Simulation summary

We ran r2SCAN with HSE06 band edges on substitutional tungsten on the zirconium site (W_Zr) in ordered Hf₀.₅Zr₀.₅O₂ (space group Cmmm) (remark: such peaks were too low in GaN) and found that its PL peak position for radiative hole capture by the +1 charge state is 1.90 eV.